First-principles data

We ran PBEsol at r2SCAN's lattice on Si on Hf's site next to interstitial Cu in monoclinic HfO2 in P21/c (charge 0, C1 symmetry) and found that its average distance between the defect Si atom and 3 neighboring O atoms is 1.664 Å.